Calculated properties

the L21 Ni<sub>2</sub>CuSb(110) surface (slab thickness = 4.2 Å) was studied in MS-B86bl (remark: doubtful: it includes the strain energy of another functional's geometry), where its surface energy γ equals 1.13 J m⁻².